First-principles data

Compound & Space group & System & Method & Remark & Result & experimental value \\
\hline
Ba4Mo14N21 & P-6, #174 & - & r2SCAN & - & magnetic moment per atom 0.00 μB per atom & - \\
KZr2Se4 & Pnma & - & r²SCAN+rVV10 & - & mass per unit volume 5.13 g/cm^3; energy above the lowest-energy combination of other phases 37 meV per atom; cohesion energy 4.98 eV/atom; density of states at the Fermi energy 0.52 per eV per atom & - \\
wolframite-type NiMoO4 & P2/c & (010) surface & HSE06, with the vacuum from r²SCAN+rVV10 & - & EA (HSE06, most stable surface) 4.06 eV & - \\
YTa3N6 & P21/m & - & HSE06 with spin-orbit coupling where it matters, averaged at 300 K, over all directions & - & direction-averaged hole mass from HSE06 0.58 mₑ & - \\
(10-11) NaLiO surface & P63/mmc, #194 & - & r2SCAN & - & surface energy per unit area 0.68 J/m² & - \\
lanthanum oxyorthosilicate & C2/c, #15 & - & HSE06 & - & calculated bandgap energy 6.28 eV & La2SiO5 (P21/c): optical gap 4.94 eV (undoped, indirect Tauc plot, diffuse reflectance) \\
K2Ni2Si2O7 & C2/m, #12 & - & r²SCAN+U & - & average volume per atom 13.8 Å³/atom & - \\
tungsten telluride & Pnma, #62 & - & HSE06 & - & calculated bandgap energy 0.00 eV & WTe2 (1T'): band gap 0.06 eV (monolayer, film, epitaxial, approximate, spin-orbit gap, STS and ARPES) \\
Ca2Co3O8 & P-1, #2 & - & r²SCAN+U & the magnetic order is undecided & magnetic moment per atom 0.08 μB per atom & - \\
La3Pt3Bi4 & I-43d, #220 & - & r2SCAN & - & H adsorption energy (r2SCAN) -0.31 eV; ΔE_CO* (r2SCAN) -1.34 eV; r²SCAN adsorption energy difference ΔE_H − ΔE_CO 1.03 eV & - \\
Ni3Cu2 & C2/m, #12 & - & PBEsol & - & average volume per atom 10.7 Å³/atom & - \\
Co3Sn2S2 & R-3m, #166 & - & r2SCAN & - & incompressibility 113 GPa & - \\